Simulation summary

formula; symmetry; case; observed; method; result
cubic InCo7; Fm-3m; -; -; HSEsol; minimum optical phonon frequency ω_min at the Γ point (imaginary modes negative) 109.5 1/cm
tetragonal Sc2Se; P4/nmm; lattice parameters set to Sc2S values; -; MACE-MPA-0 (machine-learned potential); minimum optical phonon frequency ω_min at the Γ point (imaginary modes negative) 75.24 1/cm
tetragonal AlAgS2; P-4m2; at p = 1.5 GPa; AlAgS2 (chalcopyrite, I-42d) at ambient pressure: refractive index = 2.3; DFT (PBEsol); "minimum optical phonon frequency ω_min at the Γ point (imaginary modes negative) 62.55 1/cm; ⟨ε_∞⟩ 6.165; long-wavelength refractive index n_∞ averaged over polarisation directions 2.483; n_e − n_o 0.141"
Ba2CdSbO6; Fm-3m; -; -; DFT (PBEsol); minimum optical phonon frequency ω_min at the Γ point (imaginary modes negative) -72.51 1/cm
hexagonal BaBr2; P-62m; under uniaxial strain of -3% in the [1-100] direction; unstrained BaBr2 (orthorhombic, Pnma): refractive index = 1.75 (at 589 nm); DFT (PBEsol); "minimum optical phonon frequency ω_min at the Γ point (imaginary modes negative) 38.22 1/cm; ⟨ε_∞⟩ 3.909; long-wavelength refractive index n_∞ averaged over polarisation directions 1.977"
cubic NbV; Fd-3m; -; -; DFT (LDA); minimum optical phonon frequency ω_min at the Γ point (imaginary modes negative) 193.9 1/cm
orthorhombic AlAsO4; Cmmm; -; AlAsO4 (trigonal, P3121): refractive index = 1.596 (at 589.6 nm); DFT (PBEsol); "minimum optical phonon frequency ω_min at the Γ point (imaginary modes negative) 165.8 1/cm; ⟨ε_∞⟩ 4.105; mean κ_lat (T = 300 K) 47.91 W/mK; direction-averaged lattice contribution to the thermal conductivity at 300 K with every element isotopically pure 48.01 W/mK; long-wavelength refractive index n_∞ averaged over polarisation directions 2.026"
YZrSb; P4/nmm; -; -; optB88-vdW; minimum optical phonon frequency ω_min at the Γ point (imaginary modes negative) 81.85 1/cm
monoclinic AlZnNi3Ca; P2/m; -; -; hybrid DFT (HSE06); minimum optical phonon frequency ω_min at the Γ point (imaginary modes negative) 106.9 1/cm
rhombohedral NaB2NbO6; R-3; -; -; DFT (r2SCAN); "minimum optical phonon frequency ω_min at the Γ point (imaginary modes negative) 157.2 1/cm; ⟨ε_∞⟩ 3.567; long-wavelength refractive index n_∞ averaged over polarisation directions 1.889; n_e − n_o -0.313"
CrB-type YSi; -; -; -; DFT (r2SCAN); minimum optical phonon frequency ω_min at the Γ point (imaginary modes negative) 152.5 1/cm
rhombohedral OsKF6; R-3; -; -; vdW-DF-cx; minimum optical phonon frequency ω_min at the Γ point (imaginary modes negative) 75.76 1/cm
YAgOS; R-3m; -; -; DFT (r2SCAN); minimum optical phonon frequency ω_min at the Γ point (imaginary modes negative) 75.61 1/cm
tetragonal Au4CsRbP2; I-4m2; -; -; DFT (PBEsol); minimum optical phonon frequency ω_min at the Γ point (imaginary modes negative) 23.22 1/cm
Al2GeS; I-42d; -; -; PBE0+SOC; minimum optical phonon frequency ω_min at the Γ point (imaginary modes negative) 101.7 1/cm
orthorhombic CuSrO2; -; (010) in-plane biaxial strain of -1%; -; PET-OMAD-S (machine-learned potential); minimum optical phonon frequency ω_min at the Γ point (imaginary modes negative) 82.32 1/cm
Cu8Ga; I4/mmm; -; -; PET-OMat-S (machine-learned potential); minimum optical phonon frequency ω_min at the Γ point (imaginary modes negative) 133.9 1/cm
delafossite GaAgO2; R-3m; -; -; DFT (LDA); minimum optical phonon frequency ω_min at the Γ point (imaginary modes negative) 83.57 1/cm
Mg2C; Fm-3m; -1.5% biaxial strain in the (001) plane; -; r2SCAN+D4; "minimum optical phonon frequency ω_min at the Γ point (imaginary modes negative) 381.7 1/cm; ⟨ε_∞⟩ 7.524; long-wavelength refractive index n_∞ averaged over polarisation directions 2.743; n_e − n_o -0.001"
monoclinic BiSc3SeTe5; Cm; -; -; rVV10; minimum optical phonon frequency ω_min at the Γ point (imaginary modes negative) 42.08 1/cm
trigonal ZrAg2P2; P-3m1; -; -; DFT (PBEsol); minimum optical phonon frequency ω_min at the Γ point (imaginary modes negative) 99.84 1/cm
rhombohedral InScN2; R3m; under uniaxial strain of +1.5% in the [0001] direction; -; DFT (PBEsol); minimum optical phonon frequency ω_min at the Γ point (imaginary modes negative) 104.5 1/cm
monoclinic Lu2C3N6; C2/m; -; -; PET-OMAD-S (machine-learned potential); minimum optical phonon frequency ω_min at the Γ point (imaginary modes negative) 73.90 1/cm
cubic AlIrTaLi; F-43m; at p = 12 GPa; -; DFT (PBEsol); "minimum optical phonon frequency ω_min at the Γ point (imaginary modes negative) 194.0 1/cm; n_e − n_o 0.000"